First-principles data

a-Al₂O₃ (7.2 F/nm²), surface Al atom (bonded to 3 O and F, and to F of the adsorbate; 3.2 Å below the adsorbate-free surface's top heavy atom) beside reacted F2 (split into 2 × F (on Al)), adsorbed at a surface density of 0.90 × 10¹⁴ per cm² by r2SCAN+rVV10 (remark: one small patch, and a learned potential made the glass; the surface is metastable, as it has a lower form; other products may be lower) => shortest bond length Al-O 1.70 Å, longest bond length Al-O 1.86 Å, bond length Al-F 1.75 Å, bond length Al-F (to the adsorbate) 1.78 Å